AcThN₂ (0001) (R3̄m) | DFT-PBE | surface energy 1.05 J/m2
Ba₂Pt (110) (Pnnm) | DFT-PBE | work function 2.47 eV
Si: silicon with 3 B, 1 N and 1 H added, and 3 Si removed, in charge state −2, structure 6e9739 | PBEsol | energy from the start 0.17 eV
Cs2CaMgCl6 (Fm-3m), gap: G0W0 | the Bethe-Salpeter equation (on r2SCAN's bands) | binding energy of the lowest singlet exciton by the Bethe-Salpeter equation 1.289 eV | height of the first bright exciton above the lowest singlet 357 meV | separation of the lowest singlet from the first that isn't dark 357 meV | total oscillator strength of the first bright exciton 11.59 per nm³ | best-polarised oscillator strength of the first bright exciton 11.6 per nm³ | height of the lowest singlet exciton above the lowest triplet 170.9 meV
defect chalcopyrite ZnGa₂S₄ (101) | r2SCAN+rVV10 (remark: may be polar) | surface energy 0.73 J/m2
Li₂Ca₃S₄ (R3̄m) | DFT-r2SCAN | formation energy -2.14 eV/atom
TlCdGaS₄ (100) (I4̄) | r2SCAN+rVV10 | semilocal ionisation energy 7.25 eV | semilocal electron affinity 5.67 eV
Ac₃SbSe₃ (Cc), neutral point defect V_Se, selenium-rich environment | r2SCAN+rVV10 | formation energy 4.57 eV